Formula, System, Theory, Remark, Electric quadrupole coupling constant C_Q of the O-17 nucleus [MHz]
"InGaZnO4 (amorphous, quench rate = 3 K/ps)", "O atom (bonded to 2 In and 1 Zn; to 3 In and 1 Zn without the defect; 3.78 Å from the defect) at an O vacancy holding two H (charge +2; as one H on metal and a hydroxyl; the missing O was bonded to 2 In, 1 Ga and 1 Zn; nearest metals Ga at 1.9 Å, Zn at 2.1 Å, In at 2.3 Å, In at 2.5 Å and Zn at 3.3 Å)", HSE06 on r²SCAN geometries, such values missed their lab check; a learned potential made the glass, 5.28